Calculated properties

formula; space group; system; theory; result
Au3AgSn3; R-3; -; r2SCAN; density of states within about 0.4 eV of the Fermi energy 0.338 states/eV per atom
La2CuZn4Al3; P-4m2; neutral Zn vacancy (site 3 of 3), 30-atom cell; SG4; density of states within about 0.4 eV of the Fermi energy 0.539 states/eV per atom
Rh3Ni2; I4/mmm; Pd-on-Rh substitution (next to 4 Ni and 8 Rh), on 1 of 15 sublattice sites; PBEsol; density of states within about 0.4 eV of the Fermi energy 1.724 states/eV per atom
Hf4TiCN4; I4/m; -; r2SCAN+SOC; density of states within about 0.4 eV of the Fermi energy 0.322 states/eV per atom
LaRh6Si3Sb; P-6m2; Al-on-Si substitution, on 1 of 9 sublattice sites; HSEsol; density of states within about 0.4 eV of the Fermi energy 0.273 states/eV per atom
Y4ZrSi3; P-31m; -; r2SCAN; density of states within about 0.4 eV of the Fermi energy 0.663 states/eV per atom
Ti3TaWC5; R3m; neutral Ti-on-Ta antisite, 40-atom cell; PBEsol; density of states within about 0.4 eV of the Fermi energy 0.297 states/eV per atom
Y2Ir3Ga; R-3m; -; mBEEF; density of states within about 0.4 eV of the Fermi energy 0.620 states/eV per atom
ScNbCo4; F-43m; Zn substituting for Co, 1 in 16; optB86b-vdW; density of states within about 0.4 eV of the Fermi energy 1.286 states/eV per atom
Sr3Pt7Au2; C2/m; In-on-Au substitution, on 1 of 6 sublattice sites; HSE06; density of states within about 0.4 eV of the Fermi energy 0.403 states/eV per atom
BaSrCa2Pt; P2/m; La-on-Ca substitution, on 1 of 12 sublattice sites; r2SCAN+D3(BJ)-ATM; density of states within about 0.4 eV of the Fermi energy 0.786 states/eV per atom
FePtPdNi5; P4/mmm; -; GAM; "density of states within about 0.4 eV of the Fermi energy 1.090 states/eV per atom; spin polarisation of the electronic states near the Fermi level -64.82 %; largest on-site spin moment 3.052 Bohr magnetons"